Simulation summary

- ordered Sn0.125Ge0.875 [P-43m, #215]: r2SCAN+rVV10 shear modulus 48 GPa, E-modulus 117 GPa
- PtAs [P63/mmc, #194]: r2SCAN shear modulus 23 GPa, E-modulus 65 GPa
- Cs8CoAu8I16Br7 [P1, #1]: r2SCAN+rVV10 shear modulus 5 GPa, E-modulus 15 GPa
- TcSb2 [Pnnm, #58]: r2SCAN shear modulus 68 GPa, E-modulus 170 GPa
- RbNbOI4 [C2, #5]: r2SCAN shear modulus 7 GPa, E-modulus 17 GPa
- cubic TiAl3: r2SCAN shear modulus 79 GPa, E-modulus 194 GPa [expt.: TiAl3 (D0_22, I4/mmm): Young's modulus = 215.7 GPa; TiAl3 (tI8, I4/mmm): shear modulus = 93 GPa (polycrystal, average of single-crystal constants)]
- La2YO3 [P-3m1]: r2SCAN shear modulus 72 GPa, E-modulus 182 GPa
- BeZnGe2As4 [I-4]: r2SCAN shear modulus 51 GPa, E-modulus 123 GPa
- Ti4ZnGe7 [I-4m2, #119]: r2SCAN shear modulus 85 GPa, E-modulus 205 GPa
- TlSc4Se3 [R-3m, #166]: r2SCAN shear modulus 38 GPa, E-modulus 99 GPa
- Ag24OsP7Te32 [P1]: r2SCAN+rVV10 shear modulus 12 GPa, E-modulus 32 GPa
- TiNbBe4 [F-43m, #216]: r2SCAN shear modulus 114 GPa, E-modulus 269 GPa
- NiTi4S8 [C2/m, #12]: r2SCAN shear modulus 47 GPa, E-modulus 113 GPa
- Cu3In [P63/mmc]: r2SCAN+rVV10 shear modulus 39 GPa, E-modulus 108 GPa
- SrCaYRuO6 [Pc]: r2SCAN shear modulus 73 GPa, E-modulus 188 GPa
- normal spinel Mg2SnO4 [Fd-3m, #227]: r2SCAN+U shear modulus 73 GPa, E-modulus 190 GPa
- BaSr2V2O8 [R-3m, #166]: r2SCAN shear modulus 40 GPa, E-modulus 103 GPa
- CeCoGa [C2/m, #12]: PBEsol shear modulus 48 GPa, E-modulus 123 GPa
- BaAu2SnS4 [C2221, #20]: r2SCAN+rVV10 shear modulus 15 GPa, E-modulus 41 GPa
- CdIn2S4 [Fd-3m, #227]: r2SCAN shear modulus 24 GPa, E-modulus 66 GPa
- Co13Cu2 [P-1]: r2SCAN shear modulus 80 GPa, E-modulus 212 GPa
- ScTiN2 [I41/amd, #141]: r2SCAN shear modulus 191 GPa, E-modulus 457 GPa
- Ti2SiC MAX phase: r2SCAN shear modulus 128 GPa, E-modulus 309 GPa
- Nb3Ir5 [Amm2, #38]: r2SCAN shear modulus 143 GPa, E-modulus 368 GPa
- HfCuSi [Pnma, #62]: r2SCAN shear modulus 94 GPa, E-modulus 238 GPa
- spinel ZnSc2O4: LDA shear modulus 81 GPa, E-modulus 211 GPa
- RaIr2O6 [P-31m, #162]: r2SCAN shear modulus 33 GPa, E-modulus 90 GPa
- schreibersite (Fe2NiP): r2SCAN shear modulus 73 GPa, E-modulus 192 GPa
- GeSb4Se7 [P-3m1, #164]: r2SCAN+rVV10 shear modulus 24 GPa, E-modulus 60 GPa
- Ni2In9 [P6/mmm, #191]: r2SCAN+rVV10 shear modulus 32 GPa, E-modulus 80 GPa
- AgHC2O2 [P21/c, #14]: r2SCAN+rVV10 shear modulus 16 GPa, E-modulus 44 GPa
- Rb3GdBr6 [C2]: r2SCAN shear modulus 4 GPa, E-modulus 10 GPa